Calculated properties

## monoclinic ordered RaSr0.5Ca0.5Br4 (C2/m, monoclinic), uniaxial [010] strain of +3%
MS-PBEl results
strain-induced change in total energy: 1.046 meV/atom
uniaxial stress (tension positive): 0.354 GPa

## YCu2GeSi (I4mm)
PET-OMat-S (machine-learned potential) results
enthalpy of formation: -0.56 eV/atom

## tetragonal Al3MgBa (I-4m2, tetragonal), +2% strain along the [100] axis, no transverse cell relaxation
hybrid DFT (HSE06) results
lowest q = 0 optical phonon frequency ν_opt (minus sign if imaginary): 107.3 1/cm

## hexagonal Ag5Sc (P-62m, hexagonal)
DFT (r2SCAN) results
c-axis resistivity–mean free path product: 10.36 10⁻¹⁶ Ω m²

## BSi2Bi (I-42d)
LAK results
density of electronic states g(E) within roughly 0.2 eV on either side of the Fermi level: 0.089 states/eV per atom

## tetragonal FeLiCl4 (I-4, tetragonal)
HISS results
remark: doubtful: it relaxed to a cell whose proportions differ from the given one's by over 8%
magnetization M: 0.83 μ_B/atom

## tetragonal CuZr2As4 (P-4m2, tetragonal)
hybrid DFT (HSE06) results
atomic volume: 18.4 A^3/atom

## tetragonal NiIrTiGe (I-4m2, tetragonal)
DFT-PBEsol results
lowest q = 0 optical phonon frequency ν_opt (minus sign if imaginary): 121.5 1/cm

## β-tellurium trioxide, -3% isotropic strain within the (11-20) plane
MACE-MPA-0 (machine-learned potential) results
strain-induced change in total energy: 20.94 meV/atom
half-trace of the in-plane stress tensor (compression negative): -9.607 GPa

## tetragonal Al2MgSe4 (I-4, tetragonal)
DFT (r2SCAN) results
atomic volume: 25.6 A^3/atom

## cubic Laves phase Co2Ti, +2% isotropic strain within the (110) plane
MEAM (force field) results
strain-induced change in total energy: 9.744 meV/atom
half-trace of the in-plane stress tensor (compression negative): 6.300 GPa

## tetragonal NbHfCN (P4/mmm, tetragonal)
LAK results
computed E_gap: 0.00 eV

## tetragonal Zn2CuMgSe4 (I-42m, tetragonal), lattice parameters set to MgAgZn2Se4 values
DFT-PBEsol results
lowest q = 0 optical phonon frequency ν_opt (minus sign if imaginary): 74.28 1/cm

## orthorhombic PbZnCu2S2Se2 (Fmm2, orthorhombic)
r2SCAN+SOC results
density of electronic states g(E) within roughly 0.2 eV on either side of the Fermi level: 0.261 states/eV per atom

## tetragonal AuTa2Si (P4/mmm, tetragonal)
HSEsol results
computed E_gap: 0.00 eV

## monoclinic ZnN6 (P21/c, monoclinic), (001) plane strained biaxially by +2%, remaining dimensions unchanged
r2SCAN+D3(BJ)-ATM results
strain-induced change in total energy: 2.032 meV/atom
half-trace of the in-plane stress tensor (compression negative): 1.132 GPa

## trigonal PtRbO6I (P312, trigonal), -0.8% isotropic strain within the (11-20) plane
hybrid DFT (HSE06) results
computed lowest direct bandgap: 3.867 eV

## tetragonal ordered Mg0.25Hg0.75Te (P-4m2, tetragonal)
PBEsol+D3(BJ) results
atomic volume: 33.0 A^3/atom

## Al5P2AsSb2 (R3m)
hybrid DFT (HSE06) results
computed lowest direct bandgap: 1.375 eV

## V2Rh (Fd-3m)
hybrid DFT (HSE06) results
compression modulus: 235 GPa

## TaW2B6 (R-3m), -1.5% uniaxial strain along [11-20], other dimensions held
DFT (r2SCAN) results
density of electronic states g(E) within roughly 0.2 eV on either side of the Fermi level: 0.282 states/eV per atom
strain-induced change in total energy: 3.860 meV/atom
uniaxial stress (tension positive): -9.725 GPa

## orthorhombic ScAg2F5 (Immm, orthorhombic)
r2SCAN+D3(BJ)-ATM results
electron effective mass: 0.63 m_0

## orthorhombic CsH2I (Pmmn, orthorhombic)
rVV10 results
atomic volume: 29.8 A^3/atom

## orthorhombic ZnZr3 (Pmmm, orthorhombic)
PET-OMat-S (machine-learned potential) results
remark: without LO-TO splitting
highest optical phonon frequency at Γ: 195 1/cm